Simulation summary

## reduced-density amorphous InGaZnO₄ (ρ = 4.75 g cm⁻³), Ga atom (bonded to 4 O; 3.61 Å from the defect) at an O vacancy holding two H (charge 0; as two H on metals; the missing O was bonded to 2 In and 1 Zn; nearest metals In at 2.1 Å, In at 2.5 Å, Zn at 2.5 Å, Zn at 2.6 Å and Zn at 3.7 Å)
DFT (r2SCAN) results
remark: not checked against measurements; a learned potential made the glass; with the core hole its sign may differ
ΔE_B(Ga 1s, initial state) with respect to the pristine-film Ga average: 0.33 eV
defect-induced initial-state shift in the Ga 1s binding energy of the same atom: -0.06 eV